Computed values

| Compound | Space group | Case | expt. | Theory | Result |
|---|---|---|---|---|---|
| C1 N1 Nb1 V1 | #156 | - | - | SevenNet-l3i5 (machine-learned potential) | bulk modulus 323 GPa |
| zincblende ZnS | - | -0.5% uniaxial strain parallel to [111] | ZnS (cubic, F-43m): thermal conductivity 27 W/(m K) (single crystal, undoped); unstrained ZnS (F-43m): thermal conductivity 27 W/(m K) (m-ZnS grade); unstrained ZnS (zincblende, F-43m): thermal conductivity 26.4 W/(m K) (273 K, natural mineral) | PET-MAD-S 1.6 (machine-learned potential) | mean lattice thermal conductivity at 300 K 44.03 W/(m K); lattice thermal conductivity across the c axis at 300 K 45.49 W/(m K); lattice thermal conductivity along the c axis at 300 K 41.10 W/(m K); mean lattice thermal conductivity at 300 K with a single isotope of each element 50.55 W/(m K) |